Crystal & Symmetry & System & Theory & Remark & Specific surface energy [J/m^2] \\
\hline
millerite (nickel sulphide) & R3m & (112̄0) surface plane, 4.7-Å-thick slab & PBEsol & - & 0.88 \\
Sn3Ge2 & P4/mbm & (100) surface, 12.0 Å film & WC & doubtful: it includes the strain energy of another functional's geometry & 0.45 \\
CoCu₃(001) surface & C2/c & 5.3-Å-thick slab & MEAM (force field) & - & 1.49 \\
Nb2WMo2 & C2/m & (110) surface, 4.2 Å film & PBE & doubtful: it includes the strain energy of another functional's geometry & 2.74 \\